Calculated properties

CuAlTe2 (I-42d) by HSE06+D3 -> static permittivity 9.1
SrO2 (Immm) by r2SCAN -> static permittivity 8.7
KNa2PO4 (P-42_1c) by r2SCAN -> static permittivity 7.0
Rb2ZrAs2 (P-4m2) by r2SCAN+rVV10 -> static permittivity 13.1
LiBiF4 (I41/a) by r2SCAN -> static permittivity 18.8
Cu2Be4SiO8 (P4_2/mcm) by r2SCAN+U, with HSE06's ε∞ -> static permittivity 6.8
Sr3LaP3 (R3c) by r2SCAN+rVV10 -> static permittivity 22.9
WO3 (P2_1/c) by r2SCAN+U -> static permittivity 40.6 [lab value: WO3 (monoclinic, P21/c): static permittivity = 1000 (298 K, approximate value)]